Simulation summary

MgNa2Se2 (space group Ibam); PBEsol+D3(BJ); calculated band gap 2.26 eV